{"formula": "trigonal GaAl₂P₃", "sg": "P3m1", "case": "uniaxially strained by +1.6% along [0001], zero transverse strain", "xc": "r²SCAN", "theoretical direct gap Eg,dir [eV]": 2.513}
{"formula": "tetragonal LiZnBN₂", "sg": "I-4m2", "xc": "AM05+U", "theoretical direct gap Eg,dir [eV]": 3.478}